DFT results

crystal; space group; functional; shear modulus [GPa]; Young's modulus [GPa]
Cu2CdO4; No. 227; r2SCAN; 42; 116